| formula | space group | case | method | remark | result |
|---|---|---|---|---|---|
| GaAgLa$_{6}$ | #139 | (100) facet, 5.3 Å film | HSEsol | - | work function 2.91 eV |
| tantalum pentoxide | #59 | point defect Mn$_{\mathrm{Ta}}$, 12.5% Mn | DFT-r2SCAN | doubtful: the cell isn't fully relaxed | net spin moment of the cell 2 μB; largest spin moment on one atom 2.406 μB |